Computed values

[r²SCAN+D3(BJ)-ATM] Hf1 Pt3 S1 Se7 (Pm) (remark: doubtful: it relaxed to a cell whose proportions differ from the given one's by over 8%): calculated direct band gap = 0.778 eV
[TPSS] Al3 Ga2 In1 P6 (Pm): calculated direct band gap = 1.569 eV